First-principles data

With HISS, we obtain for an N vacancy near the interface of Si3N4 on the polar faces of GaN (4.0 Å into the amorphous Si3N4 from interface 2, the N face, (000-1), of GaN against Si3N4, at a site bonded to 3 Si) (remark: one site in one model; the same calculation in HSE06 missed its lab check) an effective Hubbard correlation energy U of the defect at charge +1 of 2.34 eV. Calculations on a substitutional nitrogen impurity (N_O) in amorphous InGaZnO4 (at an O site originally bonded to Zn at 1.97 Å, Ga at 2.01 Å, In at 2.11 Å, In at 2.54 Å) with HSE06 (relaxed in HSE06) (remark: a learned potential made the glass; not checked against measurements, and a related check on crystals missed; one site in one model) yield an effective U parameter (correlation energy) of 0.21 eV. With HISS, we obtain for a substitutional nitrogen impurity (N_O) in amorphous In-Ga-Zn-O of composition In:Ga:Zn = 1:4:1 (at an O site originally bonded to Zn at 1.96 Å, Zn at 1.98 Å, Ga at 2.02 Å, In at 2.17 Å) (remark: a learned potential made the glass; not checked against measurements, and a related check on crystals missed; a single hole may be bound too weakly; one site in one model; includes a lasting rearrangement of the glass) an effective U parameter (correlation energy) of -0.61 eV. With TASK, we obtain for a Si dangling bond (backed by two Si and one Ge, a model of the Pb1 centre) near the interface of SiO2 on biaxially strained Si0.75Ge0.25(001) (in-plane lattice constant of Si) (1.0 Å into the Si0.75Ge0.25 from interface 1) (remark: one site in one model; the same calculation in HSE06 failed its lab check on Si and SiC) an effective Hubbard correlation energy U of the defect at charge 0 of 1.05 eV. Calculations on interstitial molecular O2 in amorphous In-Ga-Zn-O with In:Ga:Zn of 1:1:2 (at a site beside a void where it rests at charge 0 as a triplet O2 molecule, with O bonded to no metal, and O bonded to no metal) with r²SCAN (remark: a learned potential made the glass; not checked against measurements, and a related check on crystals missed; one site in one model; includes a lasting rearrangement of the glass) yield an effective U parameter (correlation energy) of -0.53 eV. Calculations on an N vacancy near the interface of SiO2 on the polar faces of GaN (3.9 Å into the GaN from interface 1, the Ga face, (0001), of GaN against SiO2, at a site bonded to 4 Ga) with HSE (remark: one site in one model; this method missed its lab check) yield an effective Hubbard correlation energy U of the defect at charge +1 of 2.42 eV and an effective Hubbard correlation energy U of the defect at charge 0 of 0.05 eV. With HISS, we obtain for H interstitial near the amorphous Al2O3/amorphous InGaZn4O7 interface (1.2 Å into the amorphous InGaZn4O7 from interface 1, bonded to 1 O at charge +1, bonded to 1 In at charge -1) (remark: one site in one model; its depth differs with its charge; the same calculation in HSE06 missed its lab check) an effective Hubbard correlation energy U of the defect at charge 0 of -3.48 eV. Calculations on N on O's site in amorphous In-Ga-Zn oxide (In:Ga:Zn = 2:3:1) (at an O site originally bonded to Ga at 1.87 Å, In at 2.12 Å, In at 2.14 Å) with HSE (remark: a learned potential made the glass; not checked against measurements, and a related check on crystals missed; a single hole may be bound too weakly; one site in one model) yield an effective U parameter (correlation energy) of -0.19 eV. Calculations on an O vacancy near the interface of GeO2 on Ge(001) (2.5 Å into the amorphous GeO2 from interface 2, at a site bonded to 2 Ge) with TASK (remark: one site in one model; not converged with the cell's size; the same calculation in HSE06 missed its lab check) yield an effective Hubbard correlation energy U of the defect at charge +1 of 0.43 eV and an effective Hubbard correlation energy U of the defect at charge 0 of 1.85 eV. Calculations on a near-interfacial C atom occupying one Si site in a stack of SiO2 on the polar planes of 4H-SiC (3.2 Å into the 4H-SiC from interface 1, the Si face, (0001), of 4H-SiC against SiO2, at a site bonded to 4 C) with HSE (remark: one site in one model; this method missed its lab check) yield an effective Hubbard correlation energy U of the defect at charge 0 of 3.74 eV. Calculations on near-interfacial V_O in an amorphous SiO2/InGaZnO4 bilayer, both layers amorphous (3.3 Å into the amorphous InGaZnO4 from interface 1, at a site bonded to 1 Ga + 1 In + 2 Zn) with r²SCAN (remark: one site in one model; includes a wider rearrangement of the stack; not converged with the cell's size; a lower structure may be missing; the same calculation in HSE06 missed its lab check) yield an effective Hubbard correlation energy U of the defect at charge +1 of -1.62 eV. Calculations on N_O in amorphous In-Ga oxide (In:Ga = 1:5) (at an O site originally bonded to Ga at 1.87 Å, Ga at 1.94 Å, In at 2.16 Å) with DD-PBE0 (remark: a learned potential made the glass; not checked against measurements, and a related check on crystals missed; a single hole may be bound too weakly; one site in one model; includes a lasting rearrangement of the glass) yield an effective U parameter (correlation energy) of -0.39 eV.